Simulation summary

compound; system; theory; remark; result
amorphous SiO2 with 4.1 OH per nm²; "etch step (*O)SiF3 + HCl(g) + NH3(g) → *OH + NH3(g) + SiClF3(g) (HCl breaking the last Si-O back bond, with NH3 as the proton's relay; once the site has reacted with 2 HF), at the Si that starts bonded to F at 1.56, F at 1.57, F at 1.57 and O at 1.60 Å, whose 1.60 Å bond breaks, 1.45 nm² cell"; rev-vdW-DF2//r2SCAN+rVV10; "not checked against measurements; a proton is already shared or passed in the adsorbed state; one patch of a glass that a learned potential made; one site of one small amorphous model; the surface is metastable, as it has a lower form"; co-adsorption energy of the two reactant molecules (negative if bound) -1.68 eV
amorphous Si3N4 functionalized with NH2 (4.3/nm²) and NH (4.3/nm²); "etch step (*N)SiF3 + HF(g) + HF(g) → *NH + HF(g) + SiF4(g) (HF breaking the last Si-N back bond, with a second HF as the proton's relay; once the site has reacted with 2 HF), Si site, reactant r(Si-F) = 1.57, 1.58, 1.59 Å and r(Si-N) = 1.68 Å, rupture of the 1.68 Å bond, A_cell = 1.16 nm²"; r2SCAN+rVV10; "not checked against measurements; a proton is already shared or passed in the adsorbed state; one patch of a glass that a learned potential made; one site of one small amorphous model; the reference surface relaxed to a lower form; the surface is metastable, as it has a lower form"; co-adsorption energy of the two reactant molecules (negative if bound) -1.78 eV
one-SH-one-H-per-dimer Ge(100)-(2×1) with all SH on the same side of the row; etch step (*Ge)2(*GeH)Ge(SH) + HF(g) + HF(g) → (*Ge)2(*GeH)GeF + HF(g) + H2S(g) (HF replacing SH, with a second HF as the proton's relay), one Ge atom whose starting neighbours are S at 2.26, Ge at 2.45, Ge at 2.46 and Ge at 2.50 Å, A = 1.28 nm²; ωB97M-V//r2SCAN+rVV10; not checked against measurements; co-adsorption energy of both molecules before reaction (negative if bound) -0.93 eV